Simulation summary

We ran PW91 on Ru₂Ni₂GeSi₃ in Pm and found that its calculated bandgap is 0.00 eV.

When a 2D slab of WTe₂ is calculated with HSE06@PBE, the calculated bandgap is 1.78 eV.